DFT results

| Crystal | Space group | Case | Functional | Quadrupole coupling constant e²qQ/h of ⁴³Ca [MHz] | ∫(ρ↑ − ρ↓) dV over the atom's Voronoi cell [electrons] |
|---|---|---|---|---|---|
| wurtzite GaN | P63mc | Al on Ga's site next to Ca on Ga's site, charge 0, spin 1/2, about C1 symmetry, nucleus: Ca with 4 N at 2.20 to 2.26 Å, part of the defect, 2.26 Å from the atom with the most spin | PBEsol on HSE06 geometries | -1.51 | 0.030 |